Calculated properties

| crystal | system | functional | remark | Ti 2p3/2 binding energy (referenced to the vacuum level of the adsorbate-free surface, calibrated to one measured line) [eV] |
|---|---|---|---|---|
| bare anatase-phase TiO2 (101) substrate | surface Ti atom (bonded to 5 O, and to F of the adsorbate; 0.7 Å below the adsorbate-free surface's top heavy atom; one of 2 alike) beside intact adsorbed MoF6, adsorption density 0.86 nm⁻² | HSE06 ΔSCF on r2SCAN+rVV10 geometries | its lab check passed, but had no case like this; its calibration, in a metal, may not carry over; at best metastable, as a reacted form is lower; less sure for a transition metal in a compound | 463.70 |